Relaxed structures from a DFT study of a Si vacancy near the interface of HfO2/SiO2 on Si(001)

They can include metastable forms and reference structures, such as a clean host or a free molecule. Learned potentials proposed many of the starting structures, and made any amorphous part.

A periodic cell (H4Hf33O130Si121, charge +1, net moment 1 μB), relaxed in HSE06:
288
Lattice="10.8885 0 0 0 10.8885 0 1.0762 -0.3654 37.9438" pbc="T T T"
O 2.869 2.649 0.177
O 8.335 8.036 0.243
Si 4.04 3.778 0.299
Si 9.47 9.196 0.279
Si 1.599 1.66 0.417
Si 2.01 6.985 0.368
Si 4.115 9.322 0.444
Si 7.205 6.903 0.505
Si 7.512 1.726 0.573
Si 9.179 3.497 0.631
Si 0.248 8.068 1.551
Si 2.826 10.867 1.629
Si 5.675 2.697 1.666
Si 3.022 5.386 1.716
Si 8.479 10.829 1.719
Si 8.302 5.304 1.811
Si 5.637 8.116 1.762
Si 0.103 2.677 1.862
Si 4.275 1.295 2.989
Si 9.789 6.709 3.001
Si 1.534 9.446 3.008
Si 1.563 4.074 3.071
Si 4.34 6.715 3.132
Si 7.04 9.49 3.059
Si 9.784 1.206 3.198
Si 6.927 4.01 3.172
Si 2.928 2.654 4.38
Si 0.211 5.395 4.444
Si 2.912 8.098 4.394
Si 8.408 8.076 4.373
Si 5.629 10.824 4.394
Si 8.347 2.605 4.45
Si 5.641 5.374 4.537
Si 0.253 10.743 4.499
Si 6.989 1.249 5.801
Si 1.605 1.281 5.786
Si 4.254 3.987 5.807
Si 9.726 3.997 5.777
Si 1.568 6.746 5.788
Si 7.058 6.74 5.803
Si 4.287 9.446 5.771
Si 9.738 9.399 5.804
Si 5.641 2.63 7.136
Si 11.088 2.624 7.125
Si 2.914 5.374 7.139
Si 5.662 8.083 7.141
Si 8.359 10.754 7.144
Si 8.387 5.355 7.168
Si 11.089 8.055 7.17
Si 2.947 10.81 7.157
Si 4.323 1.275 8.515
Si 9.716 1.25 8.48
Si 1.55 4.014 8.471
Si 6.997 3.981 8.5
Si 4.299 6.709 8.503
Si 1.569 9.425 8.495
Si 7.033 9.387 8.544
Si 9.734 6.71 8.553
Si 8.352 2.609 9.845
Si 2.934 2.672 9.801
Si 11.046 10.742 9.83
Si 5.703 -0.088 9.854
Si 5.64 5.331 9.874
Si 11.107 5.349 9.871
Si 2.957 8.09 9.858
Si 8.353 8.005 9.971
Si 1.585 1.243 11.043
Si 4.276 3.994 11.243
Si 9.722 3.968 11.172
Si 1.572 6.747 11.211
Si 4.364 9.443 11.199
Si 7.024 1.257 11.266
Si 9.692 9.437 11.301
Si 6.984 6.575 11.351
Si 2.984 -0.006 12.412
Si 11.093 2.516 12.381
Si 5.581 2.561 12.549
Si 2.9 5.379 12.581
Si 5.705 8.094 12.627
Si 11.112 8.086 12.604
Si 8.334 -0.088 12.717
Si 8.448 5.236 12.703
Si 1.471 3.933 13.704
Si 1.613 9.585 13.748
Si 9.756 1.343 13.94
O 7.93 4.16 13.911
Si 4.1 6.945 13.937
Si 4.264 1.249 13.956
Si 9.779 6.713 13.972
Si 7 9.409 14.149
Si 8.909 3.293 14.958
Si 2.62 2.49 15.094
Si 10.738 4.888 15.054
Si 0.527 0.196 15.179
Si 3.22 8.8 15.247
Si 5.104 10.341 15.252
Si 8.258 7.781 15.435
Si 5.537 6.198 15.546
O 1.572 1.361 15.636
O 7.044 6.65 15.689
O 8.086 2.764 16.27
H 0.561 5.268 16.277
O 3.031 3.356 16.412
O 11.166 10.248 16.565
H 5.393 -0.143 16.657
O 2.457 8.657 16.708
O 4.987 5.569 16.875
O 8.84 8.052 16.943
Si 1.248 9.383 17.557
Si 7.849 2.881 17.883
O 6.425 3.664 17.942
Si 2.568 3.382 17.971
O 10.031 5.949 17.996
O 1.068 3.998 18.129
Si 5.254 4.713 18.247
Si 9.747 7.526 18.206
O 11.175 8.274 18.215
O 9.244 3.533 18.417
O 2.666 1.885 18.526
O 7.516 1.547 18.73
O 3.784 4.21 18.682
Si 10.507 4.547 18.678
O 1.935 10.276 18.704
O 5.882 5.676 19.36
Si 2.051 0.786 19.527
O 8.963 7.79 19.615
O 11.45 1.325 19.88
O 6.656 10.181 19.885
Si 7.511 0.673 20.117
O 10.695 4.804 20.234
O 9.097 0.385 20.371
O 2.928 0.64 20.858
Si 6.382 5.278 20.863
Si 10.362 1.113 21.033
O 7.821 4.607 21.062
Si 9.188 8.062 21.211
Hf 6.014 8.91 21.25
O 7.014 1.347 21.496
O 5.285 4.234 21.465
O 6.397 6.759 21.53
O 10.384 8.999 21.535
O 3.271 5.843 21.653
O 10.034 2.5 21.871
Hf 9.693 4.538 21.86
O 4.185 8.311 21.861
O 7.858 8.679 22.014
O 9.296 6.661 22.069
O 1.584 7.791 22.111
O 2.847 3.231 22.164
Si 3.881 4.45 22.204
O 10.975 0.335 22.315
Si 3.042 7.275 22.352
O 5.427 10.353 22.522
Hf 3.132 1.114 22.775
O 11.276 4.89 23.145
Hf 0.701 9.3 23.092
O 2.589 10.035 23.253
Hf 6.585 0.963 23.437
Hf 7.577 6.745 23.353
O 4.89 2.022 23.539
O 1.563 1.889 23.683
O 6.476 5.103 23.811
Hf 10.428 1.604 23.944
O 8.398 2.073 23.937
O 3.83 4.685 23.85
O 8.855 4.951 23.94
O 3.365 7.295 24.021
O 5.889 7.702 24.074
Hf 4.459 9.285 24.102
Hf 1.835 3.9 24.172
O 11.476 7.897 24.626
O 10.646 -0.213 24.718
Hf 10.43 6.11 24.734
O 8.749 7.528 24.794
O 6.237 10.265 24.827
O 3.713 0.407 25.027
Hf 7.492 3.687 25.009
Hf 5.045 5.997 24.988
O 11.002 3.131 25.246
O 1.382 5.556 25.449
O 6.581 1.763 25.474
Hf 4.546 2.254 25.687
O 2.715 3.062 25.867
O 5.582 4.08 25.911
Hf 2.167 7.389 25.992
O 3.72 8.854 25.995
O 6.715 6.321 26.32
O 3.759 6.102 26.497
O 8.618 9.825 26.506
O 9.794 6.055 26.606
Hf 6.835 -0.182 26.706
O 1.465 0.831 26.837
Hf 8.307 7.644 26.794
Hf 10.537 10.484 26.774
O 7.985 3.808 26.9
O 1.288 9.175 26.856
Hf 3.027 10.534 26.899
O 9.933 1.511 27.019
Hf 0.938 2.766 27.15
O 4.704 0.95 27.313
O 6.507 8.893 27.535
Hf 6.517 4.972 27.896
O 9.975 7.985 28.025
O 7.26 1.193 28.142
O 1.952 6.962 28.05
O 10.386 3.961 28.193
O 2.247 3.839 28.299
Hf 8.874 2.542 28.367
O 4.917 3.726 28.452
Hf 3.38 5.525 28.48
O 8.029 6.222 28.547
Hf 9.961 5.902 28.745
O 5.221 6.453 28.828
O 10.637 10.378 28.85
O 2.784 9.772 28.854
Hf 0.839 8.556 28.965
Hf 5.603 1.923 29.189
O 0.927 1.918 29.342
O 7.303 3.505 29.401
Hf 5.771 8.395 29.373
O 5.41 10.541 29.638
O 3.733 1.554 29.874
O 11.079 6.973 30.1
O 9.268 1.9 30.249
Hf 2.365 3.018 30.183
O 2.903 5.148 30.36
O 7.376 8.253 30.361
Hf 3.615 10.414 30.514
Hf 10.901 0.526 30.567
O 9.551 4.67 30.767
O 4.426 8.532 30.886
O 0.911 9.394 30.87
O 5.867 2.513 31.237
Hf 7.937 3.266 31.393
O 1.95 0.879 31.589
O 1.081 3.721 31.656
Si 7.722 8.437 31.926
O 3.531 3.424 32.04
Si 10.598 4.52 31.977
O 7.081 4.939 32.093
Hf 11.17 7.895 32.132
O 2.413 7.245 32.25
O 9.183 7.878 32.174
O 9.893 0.12 32.258
O 7.476 9.981 32.306
Hf 2.535 5.219 32.445
Si 4.837 2.619 32.502
O 7.837 1.734 32.63
O 11.256 5.844 32.609
O 3.21 9.865 32.69
O 6.528 7.613 32.752
Si 8.427 0.27 32.912
O 4.246 1.142 32.858
O 4.745 5.984 32.938
Si 2.739 0.497 32.981
Hf 4.067 7.985 32.955
O 9.81 3.605 33.095
Si 6.393 5.966 33.094
O 5.428 3.306 33.857
O 11.182 8.71 33.943
O 1.918 0.791 34.301
O 2.458 5.214 34.404
O 8.288 0.07 34.533
O 7.191 5.854 34.513
Si 10.006 3.433 34.751
O 3.432 7.629 34.814
O 11.526 2.881 35.117
O 8.819 2.493 35.274
O 9.634 4.896 35.313
O 9.267 7.443 35.269
O 3.498 2.503 35.354
Si 5.121 2.765 35.378
Si 2.464 6.458 35.429
Si 10.761 8.117 35.371
O 6.222 1.554 35.507
Si 1.964 1.935 35.457
Si 8.485 6.045 35.486
Si 7.834 1.23 35.554
O 11.847 6.978 35.729
O 5.44 3.741 36.65
O 10.801 9.173 36.638
O 1.878 1.216 36.909
O 2.882 5.869 36.89
O 7.856 5.964 36.984
O 8.158 0.755 37.057
H 10.736 3.558 37.247
H 5.848 9.531 37.184
O 4.107 7.829 37.922

A periodic cell (H4Hf33O130Si121), relaxed in HSE06:
288
Lattice="10.8885 0 0 0 10.8885 0 1.0762 -0.3654 37.9438" pbc="T T T"
O 2.847 2.719 0.158
O 8.307 8.106 0.211
Si 4.026 3.84 0.287
Si 9.454 9.255 0.261
Si 1.588 1.72 0.419
Si 1.995 7.043 0.369
Si 4.09 9.383 0.417
Si 7.189 6.965 0.492
Si 7.501 1.787 0.572
Si 9.163 3.562 0.612
Si 0.23 8.135 1.536
Si 2.815 0.043 1.614
Si 8.473 0.006 1.708
Si 5.664 2.77 1.651
Si 3.018 5.454 1.71
Si 5.618 8.185 1.734
Si 0.089 2.752 1.847
Si 8.288 5.372 1.791
Si 4.26 1.372 2.965
Si 9.765 6.781 2.978
Si 1.512 9.522 2.989
Si 7.018 9.562 3.033
Si 1.545 4.152 3.055
Si 4.328 6.795 3.119
Si 9.769 1.285 3.185
Si 6.909 4.094 3.157
Si 8.384 8.149 4.346
Si 5.613 0.02 4.363
Si 2.913 2.732 4.354
Si 8.333 2.695 4.431
Si 0.191 5.481 4.417
Si 2.894 8.181 4.371
Si 5.625 5.459 4.527
Si 0.239 10.826 4.481
Si 4.264 9.545 5.739
Si 6.96 1.347 5.767
Si 1.597 1.365 5.763
Si 4.224 4.074 5.785
Si 9.717 4.086 5.758
Si 1.535 6.84 5.756
Si 7.04 6.83 5.792
Si 9.712 9.478 5.766
Si 2.93 0.011 7.142
Si 8.339 -0.036 7.084
Si 0.208 2.72 7.099
Si 5.606 2.715 7.113
Si 8.379 5.444 7.148
Si 2.866 5.464 7.102
Si 5.635 8.196 7.106
Si 11.072 8.158 7.143
Si 9.722 1.322 8.409
Si 4.233 6.831 8.43
Si 4.285 1.373 8.511
Si 1.537 4.107 8.479
Si 6.973 4.067 8.456
Si 9.729 6.813 8.524
Si 1.542 9.529 8.484
Si 6.997 9.533 8.493
Si 8.345 2.646 9.749
Si 5.582 5.461 9.75
Si 11.038 -0.022 9.822
Si 2.923 2.774 9.831
Si 2.909 8.182 9.845
Si 5.66 0.015 9.852
Si 11.086 5.454 9.87
Si 8.347 8.17 9.872
Si 1.529 1.381 11.092
Si 9.647 4.034 11.086
Si 6.913 6.775 11.139
Si 7.037 1.347 11.23
Si 4.306 4.142 11.206
Si 1.57 6.819 11.239
Si 4.316 9.53 11.188
Si 9.672 9.554 11.266
Si 2.985 0.125 12.411
Si 11.006 2.692 12.42
Si 8.062 5.171 12.385
Si 5.902 2.965 12.488
Si 3.001 5.526 12.619
Si 5.652 8.144 12.582
Si 11 8.121 12.564
Si 8.301 -0.02 12.727
Si 1.496 4.085 13.681
Si 1.587 9.616 13.711
Si 4.409 1.467 13.85
Si 9.475 6.664 13.787
Si 9.6 1.541 13.954
Si 4.432 6.805 14.097
Si 6.95 9.409 14.129
Si 2.66 2.569 14.988
Si 10.857 5.244 14.994
Si 0.48 0.301 15.106
O 7.247 4.404 15.175
Si 3.261 8.775 15.18
Si 5.074 10.45 15.154
Si 8.498 3.294 15.296
Si 6.362 5.811 15.417
Si 8.015 7.61 15.416
O 1.631 1.397 15.477
O 9.826 4.157 15.709
H 0.713 6.013 16.018
O 3.073 3.36 16.348
O 8.084 2.319 16.527
O 11.152 10.374 16.515
H 5.372 -0.055 16.564
O 2.437 8.732 16.637
O 5.522 5.617 16.808
O 8.714 7.869 16.919
Si 1.218 9.451 17.466
Si 2.635 3.453 17.899
O 1.109 4.034 18.043
O 10.08 5.923 18.029
Si 7.873 2.745 18.074
O 6.487 3.572 18.117
O 11.1 8.343 18.087
Si 5.405 4.759 18.167
Si 9.723 7.493 18.152
O 9.267 3.476 18.513
O 3.863 4.353 18.499
O 2.719 1.988 18.566
O 1.907 10.341 18.634
Si 10.546 4.501 18.655
O 7.525 1.461 18.955
O 5.942 5.669 19.386
Si 2.077 0.829 19.482
O 9.009 7.759 19.618
O 0.587 1.355 19.885
O 6.714 10.061 19.982
O 10.768 4.716 20.23
Si 7.581 0.529 20.257
O 9.177 0.258 20.457
O 2.944 0.617 20.825
Si 6.407 5.203 20.865
Si 10.43 1.058 21.054
O 7.848 4.538 21.1
Si 9.216 7.994 21.216
Hf 6.029 8.796 21.311
O 5.301 4.161 21.464
O 7.111 1.203 21.638
O 6.404 6.665 21.583
O 10.387 8.944 21.601
O 3.278 5.771 21.682
Hf 9.744 4.481 21.834
O 10.055 2.424 21.916
O 4.183 8.237 21.886
O 9.334 6.583 22.067
O 7.885 8.572 22.053
O 2.865 3.165 22.172
Si 3.906 4.379 22.212
O 1.589 7.716 22.151
O 11.099 0.294 22.32
Si 3.047 7.201 22.381
O 5.445 10.262 22.579
Hf 3.144 1.05 22.746
Hf 0.725 9.245 23.12
O 11.3 4.823 23.162
O 2.623 9.977 23.27
Hf 7.611 6.655 23.362
Hf 6.601 0.859 23.524
O 4.899 1.932 23.563
O 1.612 1.832 23.728
O 6.496 5.022 23.843
Hf 10.461 1.555 23.949
O 3.86 4.605 23.865
O 8.429 1.997 24.012
O 8.879 4.888 23.963
O 3.376 7.224 24.052
O 5.906 7.626 24.081
Hf 4.468 9.211 24.137
Hf 1.862 3.841 24.189
Hf 10.452 6.048 24.748
O 11.496 7.84 24.659
O 10.658 10.62 24.726
O 8.768 7.467 24.806
O 6.245 10.171 24.896
Hf 7.521 3.619 25.027
Hf 5.065 5.929 25.003
O 3.734 0.331 25.08
O 11.023 3.071 25.262
O 6.588 1.692 25.523
O 1.399 5.493 25.471
Hf 4.55 2.195 25.699
O 2.73 3.016 25.902
O 5.602 4.015 25.944
Hf 2.181 7.329 26.019
O 3.729 8.785 26.036
O 6.724 6.276 26.338
O 3.777 6.038 26.519
O 8.63 9.78 26.531
O 9.811 6.005 26.622
Hf 6.848 -0.234 26.758
Hf 8.322 7.593 26.8
Hf 10.55 10.44 26.787
O 1.475 0.782 26.859
O 8.004 3.763 26.922
O 1.299 9.13 26.878
Hf 3.039 10.482 26.919
O 9.947 1.466 27.047
Hf 0.953 2.719 27.168
O 4.707 0.919 27.352
O 6.524 8.837 27.567
Hf 6.528 4.927 27.908
O 9.99 7.941 28.035
O 1.963 6.913 28.074
O 7.274 1.15 28.185
O 10.402 3.918 28.211
O 2.255 3.794 28.326
Hf 8.889 2.503 28.387
O 4.921 3.699 28.485
Hf 3.397 5.475 28.501
O 8.043 6.18 28.558
Hf 9.974 5.861 28.758
O 5.234 6.411 28.853
O 2.788 9.727 28.883
O 10.64 10.336 28.867
Hf 0.849 8.517 28.98
Hf 5.606 1.892 29.203
O 0.934 1.873 29.361
O 7.311 3.469 29.415
Hf 5.779 8.348 29.395
O 5.416 10.498 29.653
O 3.741 1.519 29.903
O 11.085 6.939 30.117
Hf 2.365 2.979 30.207
O 9.28 1.874 30.274
O 2.905 5.113 30.382
O 7.388 8.224 30.378
Hf 3.623 10.38 30.531
Hf 10.904 0.489 30.584
O 9.554 4.65 30.765
O 4.43 8.497 30.905
O 0.911 9.363 30.886
O 5.865 2.495 31.249
Hf 7.939 3.243 31.404
O 1.952 0.852 31.606
O 1.075 3.69 31.67
Si 7.726 8.409 31.944
Si 10.595 4.498 31.979
O 3.521 3.392 32.064
O 7.08 4.922 32.091
Hf 11.172 7.866 32.142
O 9.184 7.845 32.195
O 9.891 0.097 32.279
O 2.412 7.218 32.261
O 7.479 9.952 32.329
Si 4.837 2.597 32.514
Hf 2.53 5.192 32.462
O 7.829 1.708 32.636
O 11.255 5.816 32.621
O 3.217 9.843 32.705
O 6.522 7.59 32.76
Si 8.425 0.249 32.93
O 4.254 1.119 32.878
Si 2.745 0.476 32.996
O 4.742 5.957 32.95
Hf 4.068 7.96 32.965
O 9.788 3.594 33.091
Si 6.39 5.942 33.098
O 5.433 3.303 33.856
O 11.188 8.712 33.936
O 1.922 0.781 34.313
O 2.45 5.213 34.422
O 7.193 5.838 34.512
O 8.274 0.068 34.552
Si 9.993 3.434 34.749
O 3.428 7.625 34.821
O 11.515 2.879 35.097
O 3.489 2.517 35.34
O 8.801 2.5 35.267
O 9.632 4.902 35.304
O 9.265 7.451 35.252
Si 5.112 2.78 35.381
Si 2.453 6.463 35.44
Si 10.756 8.132 35.367
O 6.206 1.563 35.518
Si 1.957 1.943 35.453
Si 8.485 6.053 35.482
Si 7.818 1.239 35.563
O 11.836 6.989 35.731
O 5.431 3.779 36.629
O 10.794 9.208 36.612
O 1.866 1.246 36.91
O 2.87 5.893 36.904
O 7.852 5.995 36.975
O 8.147 0.783 37.066
H 5.812 9.59 37.15
H 10.716 3.616 37.224
O 4.078 7.891 37.893

A periodic cell (H4Hf33O130Si121), relaxed in HSE06:
288
Lattice="10.8885 0 0 0 10.8885 0 1.0762 -0.3654 37.9438" pbc="T T T"
O 2.825 2.702 0.149
O 8.284 8.092 0.203
Si 4.005 3.822 0.285
Si 9.433 9.238 0.259
Si 1.567 1.701 0.409
Si 1.972 7.022 0.366
Si 4.067 9.363 0.41
Si 7.168 6.949 0.483
Si 7.479 1.766 0.566
Si 9.14 3.54 0.605
Si 0.205 8.11 1.53
Si 2.79 0.022 1.603
Si 5.638 2.744 1.642
Si 8.446 -0.016 1.704
Si 2.991 5.431 1.706
Si 5.593 8.162 1.726
Si 0.064 2.727 1.837
Si 8.263 5.352 1.778
Si 4.231 1.347 2.957
Si 1.516 4.126 3.049
Si 9.738 6.757 2.97
Si 1.487 9.499 2.977
Si 6.991 9.538 3.027
Si 6.883 4.071 3.138
Si 4.303 6.771 3.111
Si 9.742 1.263 3.177
Si 2.883 2.704 4.346
Si 8.355 8.121 4.338
Si 5.581 -0.008 4.355
Si 8.3 2.673 4.414
Si 0.156 5.451 4.41
Si 2.865 8.156 4.358
Si 5.6 5.428 4.513
Si 0.211 10.799 4.469
Si 6.929 1.326 5.75
Si 9.676 4.058 5.75
Si 1.505 6.812 5.739
Si 4.231 9.514 5.729
Si 1.564 1.335 5.754
Si 4.197 4.046 5.771
Si 7.01 6.797 5.78
Si 9.683 9.453 5.755
Si 8.306 -0.057 7.063
Si 2.894 -0.023 7.133
Si 5.574 2.686 7.102
Si 11.051 2.686 7.083
Si 2.837 5.436 7.08
Si 8.341 5.415 7.149
Si 11.041 8.125 7.127
Si 5.599 8.155 7.09
Si 9.681 1.29 8.404
Si 1.497 4.078 8.441
Si 4.194 6.798 8.422
Si 4.251 1.339 8.495
Si 6.928 4.038 8.457
Si 9.702 6.786 8.513
Si 1.508 9.489 8.475
Si 6.966 9.499 8.455
Si 8.306 2.62 9.747
Si 10.994 -0.073 9.81
Si 5.621 -0.043 9.821
Si 2.862 2.734 9.79
Si 5.522 5.424 9.758
Si 11.072 5.425 9.849
Si 2.874 8.145 9.845
Si 8.316 8.158 9.844
Si 1.497 1.328 11.057
Si 9.645 4.008 11.06
Si 6.87 6.785 11.096
Si 7 1.269 11.191
Si 4.189 4.105 11.189
Si 1.537 6.785 11.244
Si 4.284 9.495 11.185
Si 9.638 9.51 11.273
Si 8.051 5.193 12.305
Si 2.95 0.094 12.397
Si 10.982 2.63 12.381
Si 5.785 2.865 12.39
Si 5.625 8.118 12.584
Si 10.963 8.068 12.579
Si 8.277 -0.042 12.722
Si 2.929 5.488 12.661
O 6.933 4.027 12.804
Si 1.395 4.027 13.7
Si 1.561 9.581 13.714
Si 9.425 6.593 13.817
Si 4.361 1.441 13.856
Si 9.588 1.522 13.945
Si 4.416 6.771 14.107
Si 6.931 9.397 14.124
Si 2.612 2.55 15.001
Si 10.568 4.941 14.996
Si 0.461 0.277 15.108
Si 3.245 8.743 15.179
Si 5.044 10.422 15.15
Si 8.674 3.438 15.27
O 7.364 4.488 15.301
Si 8.015 7.629 15.434
O 1.605 1.371 15.516
Si 6.391 5.839 15.454
H 11.211 5.544 16.177
O 3.045 3.369 16.341
O 11.132 10.346 16.515
H 5.346 -0.077 16.559
O 8.389 2.468 16.556
O 2.424 8.713 16.64
O 5.534 5.631 16.829
O 8.731 7.871 16.936
Si 1.218 9.449 17.47
Si 2.684 3.453 17.912
Si 8.016 2.804 18.093
O 6.612 3.604 18.088
O 1.19 4.089 18.132
O 10.102 5.949 18.11
O 11.107 8.356 18.124
Si 5.481 4.747 18.172
Si 9.727 7.518 18.184
O 3.956 4.292 18.501
O 2.744 1.977 18.55
O 9.38 3.522 18.632
O 1.92 10.346 18.625
Si 10.643 4.566 18.762
O 7.632 1.487 18.918
O 5.99 5.663 19.396
Si 2.095 0.83 19.475
O 8.998 7.801 19.639
O 0.608 1.366 19.878
O 6.742 10.106 19.969
Si 7.615 0.572 20.241
O 10.868 4.809 20.325
O 9.2 0.279 20.494
O 2.962 0.625 20.818
Si 6.438 5.221 20.885
Si 10.463 1.081 21.061
O 7.878 4.556 21.123
Si 9.227 8.025 21.235
Hf 6.056 8.828 21.292
O 5.328 4.182 21.48
O 7.113 1.258 21.606
O 6.432 6.691 21.585
O 10.404 8.969 21.615
O 3.307 5.793 21.682
O 10.095 2.451 21.92
Hf 9.766 4.507 21.871
O 4.216 8.259 21.893
O 9.345 6.615 22.084
O 1.619 7.745 22.144
O 7.896 8.609 22.067
O 2.882 3.187 22.166
Si 3.925 4.399 22.214
O 11.145 0.32 22.321
Si 3.075 7.224 22.38
O 5.477 10.284 22.565
Hf 3.155 1.073 22.738
Hf 0.754 9.265 23.122
O 11.324 4.854 23.189
O 2.651 9.999 23.268
Hf 7.626 6.685 23.375
Hf 6.622 0.89 23.501
O 4.912 1.947 23.554
O 1.637 1.859 23.738
O 6.518 5.045 23.846
O 3.878 4.622 23.868
Hf 10.487 1.574 23.954
O 8.452 2.019 24
O 8.902 4.911 23.971
O 3.398 7.241 24.051
O 5.926 7.647 24.098
Hf 4.494 9.235 24.131
Hf 1.884 3.864 24.203
O 11.522 7.858 24.66
O 10.678 10.636 24.724
Hf 10.472 6.073 24.763
O 8.789 7.489 24.819
O 6.268 10.2 24.88
Hf 7.54 3.638 25.029
Hf 5.083 5.947 25.007
O 3.753 0.35 25.083
O 11.04 3.088 25.268
O 6.607 1.715 25.509
O 1.417 5.513 25.491
Hf 4.569 2.21 25.694
O 2.751 3.034 25.911
O 5.621 4.032 25.943
Hf 2.205 7.349 26.022
O 3.751 8.807 26.032
O 6.742 6.29 26.342
O 3.798 6.056 26.522
O 8.648 9.794 26.531
O 9.824 6.019 26.632
Hf 6.867 -0.217 26.746
Hf 8.336 7.609 26.81
Hf 10.568 10.454 26.786
O 1.491 0.796 26.856
O 8.02 3.777 26.924
O 1.317 9.144 26.879
Hf 3.058 10.499 26.92
O 9.96 1.478 27.043
Hf 0.967 2.732 27.172
O 4.727 0.936 27.349
O 6.535 8.857 27.563
Hf 6.542 4.94 27.909
O 10.003 7.954 28.042
O 1.989 6.934 28.078
O 7.288 1.163 28.177
O 10.414 3.929 28.214
O 2.265 3.81 28.328
Hf 8.903 2.514 28.386
O 4.933 3.715 28.483
Hf 3.413 5.487 28.503
O 8.054 6.192 28.564
Hf 9.984 5.87 28.764
O 5.248 6.425 28.854
O 2.803 9.744 28.884
O 10.655 10.349 28.863
Hf 0.863 8.528 28.982
Hf 5.618 1.903 29.199
O 0.943 1.885 29.356
O 7.321 3.476 29.414
Hf 5.785 8.364 29.39
O 5.431 10.515 29.654
O 3.75 1.532 29.895
O 11.102 6.945 30.117
Hf 2.374 2.989 30.205
O 9.29 1.884 30.273
O 2.918 5.122 30.382
O 7.394 8.23 30.37
Hf 3.639 10.395 30.532
Hf 10.912 0.498 30.582
O 9.559 4.661 30.763
O 4.44 8.51 30.904
O 0.913 9.371 30.887
O 5.87 2.503 31.246
Hf 7.945 3.249 31.403
O 1.959 0.86 31.598
O 1.078 3.7 31.666
Si 7.729 8.412 31.937
Si 10.599 4.506 31.978
O 3.523 3.396 32.062
O 7.08 4.927 32.081
Hf 11.175 7.873 32.141
O 9.187 7.846 32.188
O 9.895 0.101 32.273
O 2.414 7.226 32.258
O 7.483 9.956 32.318
Si 4.84 2.602 32.51
Hf 2.534 5.2 32.458
O 7.832 1.71 32.63
O 11.257 5.822 32.622
O 3.217 9.848 32.702
O 6.525 7.594 32.752
Si 8.428 0.251 32.922
O 4.257 1.121 32.867
O 4.742 5.963 32.941
Si 2.747 0.48 32.991
Hf 4.069 7.966 32.964
O 9.787 3.597 33.084
Si 6.389 5.946 33.088
O 5.43 3.305 33.855
O 11.182 8.716 33.936
O 1.915 0.782 34.301
O 2.451 5.21 34.415
O 8.273 0.065 34.542
O 7.189 5.837 34.502
Si 9.988 3.432 34.744
O 3.428 7.621 34.818
O 11.51 2.879 35.089
O 9.26 7.447 35.245
O 3.483 2.51 35.333
O 8.796 2.496 35.259
O 9.626 4.899 35.3
Si 1.95 1.94 35.445
Si 5.106 2.775 35.376
Si 2.45 6.459 35.435
Si 10.75 8.128 35.363
O 6.201 1.558 35.507
Si 8.478 6.05 35.475
Si 7.812 1.234 35.553
O 11.833 6.987 35.721
O 5.418 3.768 36.63
O 10.783 9.198 36.614
O 1.851 1.235 36.897
O 2.856 5.876 36.897
O 7.837 5.986 36.963
O 8.137 0.77 37.054
H 5.789 9.566 37.141
H 10.692 3.587 37.215
O 4.053 7.872 37.892
